Computed values

Compound & Case & Theory & Remark & Log10 of the uptake rate on Ru(0001) over that on TiO2 (250 °C) & Log10 of the uptake rate on Ru(0001) over that on TiO2 (350 °C) \\
\hline
Ru(0001) (clean) vs. a-TiO$_{2}$ (4.1 OH nm⁻²) & initial uptake of bis(ethylcyclopentadienyl)ruthenium after the inhibitor acetic acid (100 Pa; a layer with a one-molecule gap in each cell wherever it stays), precursor at 10 Pa & transition-state theory on optB88-vdW//r2SCAN+rVV10 (no better than guessing on published processes) & r2SCAN+rVV10 missed its lab check on sticking probabilities; first steps on ideal surfaces, not a film's selectivity; one patch of a glass that a learned potential made; this approach missed its lab check on selectivity; uptake on Ru(0001) is rough; uptake on TiO2 is rough & 5.2 & 4.4 \\